Q: What does sX-LDA give for the (0001) face of AcAt3 in P6_3/m (12.3 Å film)?
A: The computed bandgap is 2.97 eV.

Task: estimate the DFT (r2SCAN) result for the (010) face of Ga5PAs3Sb in Cm (8.1 Å film).
Answer: computed bandgap 1.22 eV

Q: What does evGW0@r²SCAN give for MgPbP2 in I-42d?
A: The computed bandgap is 1.18 eV.

Task: estimate the hybrid DFT (HSE06) result for a (110)-oriented film of Ti3V (about 11 Å thick).
Answer: computed bandgap 0.00 eV

Q: What does optPBE-vdW give for Hf2PdAu3 in P4mm?
A: The computed bandgap is 0.00 eV.

Q: What does PBEsol+DMFT give for TiTa2Se4 in C2/m?
A: The computed bandgap is 0.00 eV.

Task: estimate the optB88-vdW result for the (100) face of ScRhPtIn in I-4m2 (8.5 Å film).
Answer: computed bandgap 0.00 eV

Task: estimate the SCAN+rVV10 result for MnPtS4 in P2/m.
Answer: computed bandgap 0.39 eV